{"formula": "unsupported (100) nanosheet of 4 cation layers taken from cubic rock-salt ZnO (Fm-3m)", "case": "bare", "xc": "r²SCAN+rVV10", "remark": "the same calculation in HSE06 missed its lab check; the k-mesh can miss a band edge", "IP (bulk VBM, average of both sides) [eV]": 5.29}
{"formula": "monoclinic HfO2(001) slab supported on non-crystalline SiO2", "case": "O atom (bonded to 1 Si at 1.60 Å and 1 Hf at 1.96 Å with an angle of 131°; 5.5 Å from the defect's centre; 0.6 Å into the amorphous SiO2 from the interface) at interstitial H (charge -1; 0.8 Å into the amorphous SiO2 from the interface) in a stack", "xc": "HSE", "remark": "one small model of the interface", "oxygen partial atomic charge (IAO scheme, ground state) [e]": -0.83}
{"formula": "C15 Laves phase BaPt2", "case": "r2SCAN structure", "xc": "r²SCAN+SOC + Boltzmann transport with a constant relaxation time", "remark": "the same calculation in r2SCAN missed its lab check on Hall coefficients for a constant mean free path; the mean Hall coefficient's sign depends on the scattering that is assumed", "ordinary low-field Hall coefficient RH at 295 K (negative for electrons) [×10⁻¹⁰ m³/C]": 2.53}
{"formula": "e + GeF3(OH) → F + GeF2(OH)+ + 2e (dissociative ionization, gas phase)", "xc": "ωB97M-V//ωB97X-D3(BJ)", "remark": "not checked against measurements", "0 K thermochemical limit for the reaction [eV]": 14.51}
{"formula": "bare amorphous HfO2", "case": "inhibitor layer of aniline (bound by aniline → C6H6N* + H*), 1.19 nm² cell, 0.8 molecules per nm²", "xc": "r²SCAN+rVV10", "remark": "one patch of a glass that a learned potential made", "mean d_N-Hf at the adsorbate-surface interface [Å]": 2.07, "mean charge of a molecule's largest adsorbed fragment from Bader analysis [e]": -0.60, "supercell dipole moment change from the uninhibited surface, positive when the positive end points to the vacuum [e Å]": 0.11}
{"formula": "amorphous In-Ga-Zn oxide (In:Ga:Zn = 2:1:1)", "case": "Zn atom (bonded to 4 O; to 5 O without the defect; 2.57 Å from the defect) at an O vacancy holding one H (charge -1; as H on metal; the missing O was bonded to 1 Ga and 2 Zn; nearest metals Zn at 1.6 Å, Ga at 1.6 Å, Zn at 2.2 Å, Zn at 2.6 Å and In at 3.3 Å)", "xc": "r²SCAN", "remark": "not checked against measurements; a learned potential made the glass; the structure isn't a minimum in HSE06; it may ionize in a larger cell; metals trap two of the electrons, and in HSE06 such forms are almost never as stable as charge +1; without the cell's charged background, about 0.2 eV higher per unit of positive charge; with the core hole its sign may differ", "initial-state chemical shift of the Zn 1s binding energy from its mean in the defect-free film [eV]": 0.18, "defect-induced initial-state shift in the Zn 1s binding energy of the same atom [eV]": 0.15}
{"formula": "amorphous Ga-Zn oxide (Ga:Zn = 2:1)", "case": "Ga atom (bonded to 5 O; 3.91 Å from the defect) at interstitial H (charge +1; as a hydroxyl; nearest metals Zn at 2.2 Å, Zn at 2.4 Å, Zn at 2.5 Å, Ga at 2.7 Å and Zn at 2.9 Å)", "xc": "r²SCAN", "remark": "not checked against measurements; a learned potential made the glass; without the cell's charged background, about 0.2 eV higher per unit of positive charge; with the core hole its sign may differ", "initial-state chemical shift of the Ga 1s binding energy from its mean in the defect-free film [eV]": -0.35, "defect-induced initial-state shift in the Ga 1s binding energy of the same atom [eV]": 0.08}
{"formula": "F interstitial in amorphous InGaZnO4 (cooling rate 270 K/ps)", "case": "charge -1, as a fluoride ion, with F bonded to Zn at 2.09 Å, In at 2.17 Å, In at 2.23 Å", "xc": "r²SCAN", "remark": "a learned potential made the glass", "largest harmonic vibrational wavenumber with only the defect atoms free to move [cm⁻¹]": 418, "Bader charge of that F [e]": -0.81}
{"formula": "β-silicon nitride", "sg": "#176", "case": "Ti-for-Si substitution", "xc": "r²SCAN with HSE06 band edges", "remark": "this method missed its lab check", "maximum stable charge state [e]": 0.00}
{"formula": "conversion of adsorbed CHCHCH and adsorbed oxygen into adsorbed CHCHC and adsorbed OH on Rh(211)", "xc": "harmonic transition-state theory on optB88-vdW//rev-vdW-DF2", "remark": "the same calculation in rev-vdW-DF2 missed its lab check on barriers", "lg(kf/s⁻¹) at 200 °C, site-normalised, unit coverages": 2.3, "lg(kf/s⁻¹) at 300 °C, site-normalised, unit coverages": 4.2, "lg(kf/s⁻¹) at 400 °C, site-normalised, unit coverages": 5.5, "log10 of the reverse rate constant in s⁻¹ at 300 °C, per site at unit coverages": -1.3}
{"formula": "Ga-doped wurtzite Al0.67Sc0.33N with Ga on 8.33% of cation sites", "case": "(0001) film at -1% biaxial strain, one quasi-random Al28Sc16Ga4N48 cell, uniform polarization reversal through the layered hexagonal structure", "xc": "r²SCAN+rVV10", "remark": "this method missed its lab check; real films switch at far lower fields", "intrinsic coercive field from max. dE/dP along the path, forward switching [MV/cm]": 26.9, "ideal coercive field from the steepest point of the switching energy profile, backward [MV/cm]": 27.0}
{"formula": "CoSi2", "sg": "Fm-3m", "case": "cleavage on the (110) plane, fluorite-type structure, cut between atomic planes 1.88 Å apart, with Co and Si outermost on both sides", "xc": "r²SCAN", "rigid-body separation energy E_sep at a crack opening of 1.05 Å [J/m^2]": 2.589, "rigid-body separation energy E_sep at a crack opening of 1.4 Å [J/m^2]": 3.165, "rigid-body separation energy E_sep at a crack opening of 1.9 Å [J/m^2]": 3.579, "rigid-body separation energy E_sep at a crack opening of 2.6 Å [J/m^2]": 3.809, "rigid-body separation energy E_sep at a crack opening of 3.6 Å [J/m^2]": 3.914, "energy per unit area to pull the two halves far apart without relaxation [J/m^2]": 3.952}
{"formula": "bare Mo(110) slab", "case": "reaction [CH3O3S]* + Mo(CO)6 → [CH3O3S]Mo(CO)5* + CO at a full inhibitor layer of methanesulfonic acid (bound by MeSO3H → CH3SO3* + ½ H2; 5.9 per nm²), 1.54 nm² cell", "xc": "r²SCAN+rVV10", "reacting Mo-O distance at the transition state [Å]": 2.95, "reacting Mo-C distance at the transition state [Å]": 3.00}
{"formula": "cation–anion codoped Pca2₁ Hf0.5Zr0.5O2 (La on 6.25% of cation sites, F on 3.12% of anion sites)", "case": "stress-free, one quasi-random Hf15Zr15La2O62F2 cell", "xc": "DFT-LDA", "remark": "not checked against measurements", "bulk modulus (Voigt–Reuss–Hill average) [GPa]": 222, "GH [GPa]": 104}
{"formula": "Ni(cyclo[C(CHCH3)CHCHCHCH])(EtCp) adsorbed on Ni(111)", "xc": "RPBE//rev-vdW-DF2", "remark": "the same calculation in rev-vdW-DF2 missed its lab check", "energy of formation from Ni(s), CH4(g) and H2(g) [eV]": 17.44}
{"formula": "amorphous In-Ga mixed oxide with a molar In-to-Ga ratio of 1:1", "case": "In atom (bonded to 5 O; 3.72 Å from the defect) at an O vacancy holding one H (charge -1; as H on metal; the missing O was bonded to 1 In and 2 Ga; nearest metals In at 1.5 Å, Ga at 1.7 Å, Ga at 2.7 Å, Ga at 3.5 Å and In at 3.7 Å)", "xc": "LAK on r²SCAN geometries", "remark": "such values missed their lab check, which had only other elements; a learned potential made the glass; metals trap two of the electrons, and in HSE06 such forms are almost never as stable as charge +1", "¹¹⁵In quadrupolar coupling constant C_Q [MHz]": 148}
{"formula": "acid attack by aqueous H3O⁺ on the silicon nitride model cluster SiF3-N(SiH3)2 with hydrolysis of its Si–N bond", "case": "3 further explicit waters, etchant at 1 mol/L, associative path", "xc": "ωB97M-V/SMD//B3LYP-D4", "remark": "this method missed its lab check; the change with temperature is unreliable; ωB97M-V's Si-N barriers are far below those from measured etch rates", "Δ‡G at 80 °C (greatest increase from the reactants or any preceding local minimum) [kJ/mol]": 83.7, "log10 of the reaction rate per bond in 1/s from the Eyring equation at 80 °C with 1 M etchant": 0.5, "Δ‡G at 160 °C (greatest increase from the reactants or any preceding local minimum) [kJ/mol]": 102.5, "log10 of the reaction rate per bond in 1/s from the Eyring equation at 160 °C with 1 M etchant": 0.6}
{"formula": "CuAu-I AlAs2Ga", "case": "Ru-for-Ga substitution, an ordered alloy", "xc": "DD-RSH-CAM", "minimum Ru–As interatomic distance in charge state -2 [Å]": 2.45, "magnitude of the Ru displacement from its lattice site for defect charge -2 [Å]": 0.01}
{"formula": "interstitial O in amorphous In-Zn oxide (In:Zn = 5:1)", "case": "at a site where it rests at charge 0 as a peroxide ion, with O bonded to In at 2.16 Å, In at 2.24 Å, and O bonded to In at 2.16 Å, In at 2.28 Å, Fermi level at the conduction band minimum, against ½O2", "xc": "r²SCAN", "remark": "a learned potential made the glass; not checked against measurements, and a related check on crystals missed; a single hole may be bound too weakly; one site in one model; includes a lasting rearrangement of the glass", "defect formation energy E^f[X^q] for q = -1 [eV]": 0.38}
{"formula": "2H-molybdenum diselenide", "case": "Zn-for-Mo substitution", "xc": "r²SCAN+rVV10", "remark": "this charge state isn't settled", "minimum Zn–Se interatomic distance in charge state 0 [Å]": 2.56, "magnitude of the Zn displacement from its lattice site for defect charge 0 [Å]": 0.23, "minimum Zn–Se interatomic distance in charge state -1 [Å]": 2.56, "magnitude of the Zn displacement from its lattice site for defect charge -1 [Å]": 0.10}
{"formula": "cubic gallium arsenide", "sg": "#216", "case": "in biaxial tension in (100), equal strains in the plane, free along its normal", "xc": "r²SCAN", "biaxial elastic modulus M at small strain [GPa]": 123}
{"formula": "SiFI/TiSi2(021) adsorption system (C49 phase, Si outermost layer, axes ordered a < c < b)", "xc": "optB88-vdW//rev-vdW-DF2", "remark": "the same calculation in rev-vdW-DF2 missed its lab check", "E_form using HF, SiH4, HI and H2 gases as references [eV]": -2.73}
{"formula": "the reaction AlH(CH3)I* → Al(CH3)I* + H* on Al-terminated γ-TiAl(110)", "xc": "RPBE//rev-vdW-DF2", "remark": "the saddle has no imaginary mode on a rigid slab; the saddle is mainly another motion than the bond's breaking", "reaction barrier measured from the adsorbed reactant [eV]": 0.12, "apparent activation energy relative to the gas-phase reactant [eV]": -1.12}
{"formula": "gas-phase abstraction reaction of InF3 with SiH3 to give InF2 and SiH3F", "xc": "PBE0-D3(BJ)//ωB97X-D3(BJ)", "enthalpy change of the reaction at 298 K [kJ/mol]": -198.0}
{"formula": "gas-phase ligand exchange between SiBr4 and BH3 to form SiHBr3 and BH2Br", "xc": "r²SCAN-D4//ωB97X-D3(BJ)", "remark": "not checked against measurements", "enthalpy change of the reaction at 298 K [kJ/mol]": -13.1}
{"formula": "gaseous AlH(OH)", "case": "name: hydrido(hydroxo)aluminium", "xc": "B2GP-PLYP-D3(BJ)//ωB97X-D3(BJ)", "remark": "not checked against measurements", "vertical IP [eV]": 7.90, "adiabatic ionization energy [eV]": 7.04, "EA_vert [eV]": 0.69, "adiabatic electron affinity [eV]": 0.94, "vertical electron detachment energy of the anion [eV]": 1.34}
{"formula": "slab of Si(110) whose top-layer atoms are each capped with one H", "case": "etch step (*Si)(*SiH)2Si(OH) + H2O2(g) → (*SiH)2Si(OH)2 + *Si(OH) (H2O2 breaking the Si-Si back bond), 1.25 nm² cell", "xc": "r²SCAN+rVV10", "remark": "not checked against measurements", "E_rxn (product minus isolated reactants) [eV]": -4.81}
{"formula": "the reaction Mo(CH3C(CH2)(CH3)N)((CH3)3CN)* → Mo((CH3)3CN)* + CH3C(CH2)(CH3)N* on Si-terminated hexagonal MoSi2(10-11)", "xc": "harmonic transition-state theory on r²SCAN+rVV10//rev-vdW-DF2", "remark": "the same calculation in rev-vdW-DF2 missed its lab check on barriers; the saddle has no imaginary mode on a rigid slab", "log10 of the forward rate constant in s⁻¹ at 200 °C": 1.1, "log10 of the forward rate constant in s⁻¹ at 300 °C": 3.2, "log10 of the forward rate constant in s⁻¹ at 400 °C": 4.7, "log10 of the reverse rate constant in s⁻¹ at 300 °C, per site at unit coverages": 1.9}
{"formula": "CCHCCHCC adsorbed on Ru(10-15)", "xc": "rev-vdW-DF2", "shortest C-Ru distance (adsorbate C, surface Ru) [Å]": 1.99, "maximum C-C bond length within the adsorbate [Å]": 1.45, "internal C-H bond length of the adsorbate [Å]": 1.10}
{"formula": "electron-impact ion-pair formation from gas-phase TaCl5(CO) giving TaCl4(CO)⁺ and Cl⁻", "xc": "B2GP-PLYP-D3(BJ)//ωB97X-D3(BJ)", "remark": "not checked against measurements", "0 K thermochemical limit for the reaction [eV]": 7.23}
{"formula": "MoSi2N4 (monolayer, freestanding) with Mo in place of one inner N atom", "xc": "rev-vdW-DF2", "remark": "such values missed their lab check", "charge-state transition level (-1/-2) referenced to the VBM [eV]": 2.84, "charge-state transition level (-1/-2) under the CBM [eV]": -1.07, "vacuum-referenced (-1/-2) charge transition level [eV]": -2.74}
{"formula": "the gas-phase reaction GeMe3(vinyl) → GeMe3 + vinyl", "xc": "PBE0-D3(BJ)", "Ge-C bond length to the leaving ligand in the reactant [Å]": 1.942, "overall Wiberg-Mayer bond order between the leaving ligand and the rest of the complex": 0.89, "relaxed force constant of the breaking bond [N/m]": 265, "Σq_Bader over the atoms of the leaving ligand, reactant state [e]": -0.44, "De (frozen fragment geometries) [kJ/mol]": 392}